Computed values

(11-20)-oriented Pb4 S1 Se2 Te1 surface in R3m, film thickness 8.7 Å by PET-OMat-S (machine-learned potential) → surface energy per unit area 0.22 J m⁻²
(001)-oriented platinum disulphide surface in Fd-3m, film thickness 12.5 Å by HISS+SOC (remark: doubtful: it includes the strain energy of another functional's geometry) → surface energy per unit area 0.99 J m⁻²
Nb2WCrC2 in P4mm, (110) surface, 4.4 Å film by BLYP (remark: doubtful: it includes the strain energy of another functional's geometry) → surface energy per unit area 1.80 J m⁻²
(001)-oriented In8 Sn1 surface in I4/mmm, film thickness 5.0 Å by SevenNet-l3i5 (machine-learned potential) → surface energy per unit area 0.27 J m⁻²
(001)-oriented C2 Nb5 surface in C2/c, film thickness 13.6 Å by PET-OMAD-S (machine-learned potential) → surface energy per unit area 2.46 J m⁻²
(001)-oriented monazite-type strontium selenate surface, film thickness 6.9 Å by r2SCAN meta-GGA → surface energy per unit area 0.41 J m⁻²
PdNi in C2/m, (001) surface, 17.3 Å film by DFT (PBEsol) → surface energy per unit area 2.07 J m⁻²
(100)-oriented As3 B1 Ga2 surface in I-4m2, film thickness 9.4 Å by MS-PBEl (remark: doubtful: it includes the strain energy of another functional's geometry) → surface energy per unit area 0.60 J m⁻²
(110)-oriented Ir1 Ni4 Sc5 surface in P4/mmm, film thickness 8.8 Å by MACE-MPA-0 (machine-learned potential) → surface energy per unit area 1.20 J m⁻²
Mg8Rh2Au in C2/m, (001) surface, 6.2 Å film by DFT (PBEsol) → surface energy per unit area 1.14 J m⁻²
(10-10)-oriented Au1 Ba1 Mg1 surface in P-62m, film thickness 7.0 Å by MACE-MPA-0 (machine-learned potential) → surface energy per unit area 0.43 J m⁻²
Ni3Ge in Pmmn, (001) surface, 8.6 Å film by DFT (PBEsol) → surface energy per unit area 1.74 J m⁻²
Na4TlI5 in Immm, (001) surface, 11.5 Å film by r2SCAN+rVV10 → surface energy per unit area 0.33 J m⁻²
Ta3Mn in P4/mmm, (110) surface, 6.6 Å film by r2SCAN meta-GGA → surface energy per unit area 2.99 J m⁻²
(010)-oriented Ca3 Pd4 Sn2 surface in C2/m, film thickness 9.0 Å by DFT (PBEsol) → surface energy per unit area 1.11 J m⁻²
(001)-oriented Mg2 Ni1 Y1 surface in Cmcm, film thickness 12.3 Å by SevenNet-l3i5 (machine-learned potential) → surface energy per unit area 0.80 J m⁻²
(001)-oriented Ba1 Ge6 Ir4 surface in I-42m, film thickness 4.5 Å by SevenNet-0 (machine-learned potential) → surface energy per unit area 0.78 J m⁻²
alpha-CsReO4 in I41/amd, (001) surface, 11.0 Å film by PET-OMat-S (machine-learned potential) → surface energy per unit area 0.10 J m⁻²
(110)-oriented Au4 Mg1 Ti1 surface in P4/mmm, film thickness 4.8 Å by HSE12s (remark: doubtful: it includes the strain energy of another functional's geometry) → surface energy per unit area 1.07 J m⁻²
(001)-oriented K1 Na1 O2 Zn1 surface in C2/c, film thickness 4.4 Å by r2SCAN+rVV10 → surface energy per unit area 0.63 J m⁻²
SrIn2P2 in R-3m, (11-20) surface, 4.1 Å film by DFT (PBEsol) → surface energy per unit area 0.66 J m⁻²
CaCuBi in P-62m, (10-10) surface, 18.6 Å film by PET-MAD-S 1.6 (machine-learned potential) → surface energy per unit area 0.72 J m⁻²
(010)-oriented N6 Sc1 Y2 Zr3 surface in C2/m, film thickness 9.8 Å by DFT-LDA (remark: doubtful: it includes the strain energy of another functional's geometry) → surface energy per unit area 2.81 J m⁻²
(110)-oriented Ni5 Sc4 Zr1 surface in P4/mmm, film thickness 6.6 Å by PET-OMat-S (machine-learned potential) → surface energy per unit area 1.27 J m⁻²